Simulation summary

Crystal, System, Method, Remark, Result
bare (110)-oriented tungsten surface, "surface W atom (bonded to 10 W, and to 3 C of the adsorbate; 0.1 Å above the adsorbate-free surface's top heavy atom) beside intact adsorbed Ru(EtCp)2, coverage 0.88 per nm²", PBEsol ΔSCF on r²SCAN+rVV10 geometries, "its lab check passed, but had no case like this; partly dissociated, with a bond stretched by over 18%", "EB(W 4f7/2) (EF = 0, calibrated to one experimental line) 31.28 eV; ΔBE(W 4f7/2) vs. the substrate peak -0.11 eV"
"metal-insulator-metal stack (monoclinic HfO2(010), W(110) electrodes, O excess of 5.6 atoms/nm²)", W atom (bonded to 1 O at 1.99 Å and 10 W at 2.64 to 3.28 Å; 2.3 Å from the defect's centre; in the electrode's outer plane) at an O vacancy (1.8 Å into the monoclinic HfO2(010) from the electrode's outer plane) in a stack, r²SCAN ΔSCF, atoms' shifts narrowly missed their lab check; one small model of the interface, "W 4f7/2 core-electron binding energy (CEBE) from the Fermi level, with one-line calibration to experiment 31.33 eV; W 4f core-level shift relative to the mean binding energy inside the defect-free electrode 0.23 eV"
amorphous InGaZnO4 with 6.9 OH groups/nm², "W atom (in F4W; bonded to 4 F, and to 2 O of the surface) of the adsorbed product of the step O-H* + O-WF5* → (O)2WF4* + HF (earlier: WF6 binds at O-H and loses F as HF), coverage 0.86 per nm²", HSE06 ΔSCF on r²SCAN+rVV10 geometries, "its lab check passed, but had no case like this; one small patch, and a learned potential made the glass; the surface is metastable, as it has a lower form; its calibration, in a metal, may not carry over; the product may have lower forms; less sure, as electrons probably drifted into a level that the hole pulls down; functionals disagree widely; less sure for a transition metal in a compound", "EB(W 4f7/2) (adsorbate-free surface E_vac = 0, calibrated to one experimental line) 42.28 eV"
bare (0001)-oriented ruthenium surface, "W atom (bonded to 4 N, and to Ru of the surface) of intact adsorbed W(NtBu)2(NMe2)2, coverage 0.63 per nm²", RPBE ΔSCF on r²SCAN+rVV10 geometries, "its lab check passed, but had no case like this; partly dissociated, with a bond stretched by over 18%; its calibration, in a metal, may not carry over; at best metastable, as a reacted form is lower; less sure for a transition metal in a compound", "EB(W 4f7/2) (EF = 0, calibrated to one experimental line) 32.20 eV"
amorphous SiO2 sandwiched between W(110) electrodes with 1.8 additional O atoms/nm², W atom (bonded to 1 O at 2.02 Å and 10 W at 2.67 to 3.21 Å; bonded to the added O; 4.4 Å into the electrode from the electrode's other outer plane) at interstitial O (3.6 Å into the electrode from the electrode's outer plane) in a stack, LAK ΔSCF on r²SCAN geometries, "atoms' shifts narrowly missed their lab check; one small model of the interface; the stack has a lower, rebuilt form", "W 4f7/2 core-electron binding energy (CEBE) from the Fermi level, with one-line calibration to experiment 31.39 eV; W 4f core-level shift relative to the mean binding energy inside the defect-free electrode 0.22 eV"
bare α-Al2O3(0001), "W atom (bonded to O and 4 Cl, and to O of the surface) of intact adsorbed WOCl4, coverage 0.73 per nm²", HSE06 ΔSCF on r²SCAN+rVV10 geometries, "its lab check passed, but had no case like this; partly dissociated, with a bond stretched by over 18%; its calibration, in a metal, may not carry over; at best metastable, as a reacted form is lower; a bond of the surface opens; less sure, as electrons probably drifted into a level that the hole pulls down; functionals disagree widely; less sure for a transition metal in a compound", "EB(W 4f7/2) (adsorbate-free surface E_vac = 0, calibrated to one experimental line) 41.77 eV"
bare (111)-oriented copper surface, "W atom (bonded to 4 N) of intact adsorbed W(NtBu)2(NMe2)2, coverage 0.67 per nm²", PBEsol ΔSCF on r²SCAN+rVV10 geometries, "its lab check passed, but had no case like this; its calibration, in a metal, may not carry over; less sure for a transition metal in a compound", "EB(W 4f7/2) (EF = 0, calibrated to one experimental line) 32.95 eV"
"metal–insulator–metal stack of o-Hf0.5Zr0.5O2 and two W(001) contacts, enriched in oxygen by 6.0 atoms per nm²", W atom (bonded to 2 O at 2.08 to 2.09 Å and 7 W at 2.66 to 3.47 Å; 2.8 Å from the defect's centre; in the electrode's outer plane that the polarization points towards) at F on O's site (2.4 Å into the orthorhombic Hf0.5Zr0.5O2 from the electrode's outer plane that the polarization points towards) in a stack, LAK ΔSCF on r²SCAN geometries, "atoms' shifts narrowly missed their lab check; one small model of the interface; the stack has a lower, rebuilt form", "W 4f7/2 core-electron binding energy (CEBE) from the Fermi level, with one-line calibration to experiment 31.49 eV; W 4f core-level shift relative to the mean binding energy inside the defect-free electrode 0.46 eV"